Computed values

Task: estimate the PBEsol result for a neutral Zn monovacancy in Ni1 Rh1 Zn2 in #225 (32-atom supercell).
Answer: density of electronic states g(E) within roughly 0.4 eV on either side of the Fermi level 0.596 states/eV per atom

Q: What does r2SCAN give for ordered Mg0.5Zn0.5F in #166 (remark: doubtful)?
A: The unit cell dimension c is 25.50 angstrom and the average distance from Zn to its 12 nearest neighbors is 3.326 angstrom.

Task: estimate the PBEsol result for Cd substituting for Si in A15 Mo3Si in #223 (dopant: Cd, 25%).
Answer: density of electronic states g(E) within roughly 0.4 eV on either side of the Fermi level 0.479 states/eV per atom

Q: What does PET-OMAD-S (machine-learned potential) give for the (11-20) facet of beta-Ta2N (slab thickness = 7.9 Å)?
A: The surface energy per unit area is 3.14 J/m^2.

Q: What does r2SCAN+rVV10 give for Ge3 S1 Se1 Te1 in #8?
A: The theoretical smallest direct gap is 0.412 eV.

Q: What does optB88-vdW give for a slab model of the (010) surface of Co1 Ge1 Pt1 (ca. 9 Å thick, in the ordered crystal's own setting, outermost Co sites occupied by Ir)?
A: The theoretical band-gap energy is 0.00 eV.

Task: estimate the PET-OMat-S+D3(BJ) (machine-learned potential) result for Ga2 In4 Se3 Te3 in #8.
Answer: atomic volume 30.4 Å3/atom

Q: What does PBEsol give for the (10-10) facet of As1 Mo1 Ni1 in #189 (slab thickness = 5.2 Å)?
A: The work function is 4.33 eV.

Task: estimate the SOGGA11 result for V substituting for Pt in PtSSe in R-3m (1 in 8) (remark: doubtful: the moment doesn't fit the electron count, so bands are partly filled on this k-mesh).
Answer: theoretical occupied-unoccupied gap 0.000 eV

Q: What does r2SCAN+D3(BJ) give for Zr3S2Te4 in P3m1 (remark: doubtful)?
A: The density of electronic states g(E) within roughly 0.4 eV on either side of the Fermi level is 0.193 states/eV per atom.

Task: estimate the r2SCAN result for Bi substituting for Cd in Cu2CdGeS3Se in Cm (1 in 4).
Answer: energy of substitution 2.30 eV

Task: estimate the HSE06 result for Fe substituting for Zn in ilmenite-type ZnGeO3 in #148 (1 in every 8 substituted) (remark: doubtful).
Answer: theoretical widest band gap in the vicinity of the Fermi level 1.974 eV

Q: What does HSE06 give for a neutral interstitial He atom in Cl6 Rb2 Re1 in #225 (36-atom supercell) (remark: not the ground state)?
A: The theoretical widest band gap in the vicinity of the Fermi level is 2.863 eV, the theoretical occupied-unoccupied gap is 2.863 eV, the total spin magnetic moment of the cell is 12 Bohr magnetons and the largest atomic spin magnetic moment is 2.133 Bohr magnetons.

Task: estimate the r2SCAN result for the (001) facet of Co1 Ni5 Pd2 in #71 (slab thickness = 22.5 Å).
Answer: work function 4.51 eV

Task: estimate the HISS+SOC result for a free-standing 2D crystal of ordered GaTe0.25S0.75 in #8 (1 monolayer).
Answer: theoretical smallest direct gap 2.570 eV

Q: What does r2SCAN give for the (110) facet of Ca2 O7 Ta2 in #12 (slab thickness = 5.4 Å)?
A: The ionization energy is 7.10 eV.

Q: What does r2SCAN give for the (100) surface of Fe2PtNi in I-4m2 (5.5 Å film)?
A: The net spin moment is 1.88 μB/atom.

Task: estimate the HSE06 result for the (001) surface of RhNi4Cu4 in I4/mmm (5.3 Å film).
Answer: theoretical band-gap energy 0.00 eV

Task: estimate the vdW-DF-C09 result for Pt substituting for Cu in Ca2 Cu1 O3 in #71 (dopant: Pt, 20%) (remark: doubtful: the average over energy may be far from the value at the Fermi level itself, and can even change the other way).
Answer: density of electronic states g(E) within roughly 0.4 eV on either side of the Fermi level 0.128 states/eV per atom

Q: What does PBEsol give for Cu3 F2 O2 in #14 (remark: doubtful: two programs disagree under PBEsol)?
A: The density of electronic states g(E) within roughly 0.4 eV on either side of the Fermi level is 0.471 states/eV per atom.

Q: What does TASK give for a neutral Si monovacancy (3-fold site) in Si5 Sr3 in #157 (48-atom supercell)?
A: The density of electronic states g(E) within roughly 0.4 eV on either side of the Fermi level is 0.256 states/eV per atom.

Q: What does evGW0@PBEsol give for a neutral native Mg interstitial in Cd5 Mg1 S2 Te4 in #8 (24-atom supercell)?
A: The theoretical widest band gap in the vicinity of the Fermi level is 1.105 eV and the theoretical occupied-unoccupied gap is 1.105 eV.

Q: What does PBEsol give for a neutral Rh vacancy in Ti2Ru3RhAl2 in Pmm2 (32-atom cell, from the pure elements)?
A: The formation enthalpy is 2.84 eV.

Task: estimate the PET-OMAD-S (machine-learned potential) result for neutral P on the Pt site (next to 3 Sb) in La2 P1 Pt2 Sb1 in #156 (24-atom supercell, referenced to the pure elements).
Answer: formation enthalpy 1.28 eV

Task: estimate the PBEsol result for the (110) facet of Cr1 V1 in #74 (slab thickness = 7.0 Å).
Answer: density of electronic states g(E) within roughly 0.2 eV on either side of the Fermi level 1.064 states/eV per atom

Task: estimate the r2SCAN result for a neutral native Al interstitial in Al1 As3 In3 P1 in #6 (32-atom supercell).
Answer: max. displacement of host atoms 0.219 angstrom

Task: estimate the BEEF-vdW result for the (100) facet of Cl3 K1 Mn1 in #127 (slab thickness = 3.4 Å) (remark: not the ground state).
Answer: net spin moment 1.00 μB/atom

Task: estimate the PBEsol result for the (101) surface of Hf3Ge2 in P4/mbm (6.5 Å film).
Answer: density of electronic states g(E) within roughly 0.2 eV on either side of the Fermi level 0.896 states/eV per atom

Task: estimate the MACE-MPA-0 (machine-learned potential) result for Cu1 Mo2 Ni2 Pt6 W1 in #65.
Answer: atomic volume 14.6 Å3/atom

Task: estimate the MACE-MPA-0+D3(BJ) (machine-learned potential) result for Al1 In1 S3 in #36.
Answer: formation energy -0.93 eV/atom

Task: estimate the PBEsol result for the (100) surface of Ta2Co in I4/mcm (9.1 Å film).
Answer: surface energy per unit area 3.23 J/m^2

Q: What does HSE06 give for S3 Sb1 Sc4 in #194?
A: The density of electronic states g(E) within roughly 0.4 eV on either side of the Fermi level is 0.400 states/eV per atom.